Computed values

We ran DFT (PBE) on F3Li in P6_222 (NSP calculation) and found that its density is 1.71 g/cm³ and its cohesive energy is 2.68 eV/atom.
We ran HSE06 hybrid DFT on ordered BaI1.5Br0.5 in C2/m and found that its computed band gap is 5.01 eV.
We ran r2SCAN meta-GGA on AlPS in Pnma and found that its volume is 22.4 Å³ per atom.
We ran DFT (PBE) on B2DyRe in Pnma and found that its density is 12.12 g/cm³, its energy above competing phases is -11 meV/atom and its states at Fermi level is 0.14 per eV per atom.
We ran r²SCAN+U+rVV10 on ClHMnO in Pmn2_1 and found that its energy above competing phases is 31 meV/atom.
We ran HSE06 hybrid DFT on Ba2HfMoO6 in P4/mmm and found that its largest atomic moment is 1.08 μB, its magnetisation is 0.00 T and its lead of parallel spins over the best other order is -52 meV per magnetic atom.
When CsF6FeNa2 in R-3 is calculated with r²SCAN+U, the volume is 16.4 Å³ per atom.
We ran r²SCAN+rVV10 on TlYCl4 in P2/c and found that its density is 3.97 g/cm³ and its cohesive energy is 4.18 eV/atom.
We ran r²SCAN+rVV10 on elpasolite AgBiCl6Cs2 and found that its shear modulus is 12 GPa and its Young's modulus is 32 GPa.
When MnO3Tc in R3c is calculated with r2SCAN meta-GGA, the computed band gap is 1.02 eV.
When CsMgSe2TeY in Cmcm is calculated with HSE06 hybrid DFT, the computed band gap is 2.98 eV.
When Al2CdSe4 in Pmm2 is calculated with r2SCAN meta-GGA, the net moment is 0.00 μB per atom.